First-principles data

Zn2NCl in P3m1, +1% biaxial strain in the (0001) plane by PET-MAD-S 1.6+D3(BJ) (machine-learned potential) → average volume per atom 16.4 A^3/atom